First-principles data

Task: estimate the PBE result for a neutral native O interstitial in GaScCu2O4 [P-3m1, no. 164] (32-site supercell) (remark: doubtful: the moment doesn't fit the electron count, so bands are partly filled on this k-mesh).
Answer: total magnetic moment per cell 0.877 μ_B and largest atomic spin magnetic moment 0.172 μ_B

Task: estimate the LDA result for a neutral vacancy on the Zn sublattice in ZnGeN2 [R-3m, no. 166] (28-site supercell) (remark: doubtful).
Answer: total magnetic moment per cell 0.323 μ_B and largest atomic spin magnetic moment 0.027 μ_B

Q: What does PBE give for a neutral vacancy on the N sublattice (site 4 of 4) in BAl5N6 [R3, no. 146] (48-site supercell)?
A: The total magnetic moment per cell is 0.999 μ_B and the largest atomic spin magnetic moment is 0.092 μ_B.

Task: estimate the AM05 result for a Cl-for-O substitution (next to 3 Sc) in CdScInO4 [R3m, no. 160] (substitution level 1/16) (remark: doubtful: the moment doesn't fit the electron count, so bands are partly filled on this k-mesh).
Answer: total magnetic moment per cell 0.530 μ_B and largest atomic spin magnetic moment 0.117 μ_B

Q: What does LDA give for a neutral Li interstitial in Li8PbO6 [R-3] (30-atom cell) (remark: doubtful)?
A: The total magnetic moment per cell is 0.000 μ_B and the largest atomic spin magnetic moment is 0.000 μ_B.

Q: What does PBEsol give for a Li-for-Mg substitution in ordered Mg0.5Zn0.5Cl2 [P-4m2, no. 115] (substitution level 1/4) (remark: doubtful)?
A: The total magnetic moment per cell is 0.000 μ_B and the largest atomic spin magnetic moment is 0.000 μ_B.

Q: What does LDA give for a P-for-O substitution (next to 2 Al and 1 Sc) in Al2ScGaO6 [Imm2, no. 44] (substitution level 1/24)?
A: The total magnetic moment per cell is 1 μ_B and the largest atomic spin magnetic moment is 0.621 μ_B.

Q: What does r2SCAN give for a neutral vacancy on the Zn sublattice in calcite-type ZnCO3 (40-site supercell)?
A: The total magnetic moment per cell is 2 μ_B and the largest atomic spin magnetic moment is 0.080 μ_B.